Bi1 Ge2 Mg2 Sb3 (C2, no. 5) by HSE06 => density 4.982 g/cm³, mean distance to the nearest neighbour 2.704 Å, lattice constant a 13.85 Å, lattice constant b 6.416 Å, lattice constant c 6.507 Å, β of the conventional cell 117.7 °
Nb2 V9 (C2/m, no. 12) by r2SCAN => mean distance from the V site to its 8 nearest neighbours 2.637 Å
Co3 Ta1 (I4/mmm, no. 139) by PBEsol => reflectance at 589 nm 61.85 %, refractive index at 589 nm 4.662, extinction coefficient at 589 nm 4.102, refractive index at 193 nm 1.133, extinction coefficient at 193 nm 2.562
Mo3 Nb1 Se6 Te2 (P3m1, no. 156), +0.8% biaxial strain in the (0001) plane by r²SCAN+D3(BJ) (remark: doubtful: the average over energy may be far from the value at the Fermi level itself, and can even change the other way) => density of states within about 0.4 eV of the Fermi level 0.242 states/eV per atom